[HSE06 hybrid DFT] YAgAl intermetallic (P31m), silver-site lead (PbAg) (next to 6 Al and 3 Y), substituted fraction x = 1/9: density of states within about 0.4 eV of the Fermi level = 0.360 states/eV per atom